r²SCAN+SOC predicts that AuPt (Pmmn, orthorhombic) has a density of states within about 0.2 eV of the Fermi level of 0.751 states/eV per atom and a mean Fermi velocity of 3.928 10⁵ m/s.
r²SCAN gives Mo2SiGe (Amm2, orthorhombic) an energy of formation of -0.1 eV/atom.
r²SCAN gives Al2SbAs (P-4m2, tetragonal) (3 + 3 superlattice) a volume of 26 Å³/atom.
r²SCAN predicts that InAl5P4As2 (P3m1, trigonal) has a volume of 22 Å³/atom.
rigid-ion Morse (force field) gives Ba2ZrSnO6 (Fm-3m, cubic) a highest zone-centre vibration of the computed cell of 875.1 cm⁻¹.
MACE-MPA-0 (machine-learned potential) predicts that CsNa2RhCl6 (R-3) has a shear modulus (Hill average) of 7.54 GPa, a Young's modulus (Hill average) of 19.37 GPa, an elastic constant C11 of 27.60 GPa, an elastic constant C12 of 9.62 GPa, an elastic constant C13 of 7.92 GPa and an elastic constant C33 of 28.25 GPa.
optPBE-vdW predicts that Sn2TeS2 (C2/m) has a density of states within about 0.4 eV of the Fermi level of 0.467 states/eV per atom.
HSE06 predicts that LuZnGa3 (I4mm, tetragonal) has an energy of formation of -0.3 eV/atom.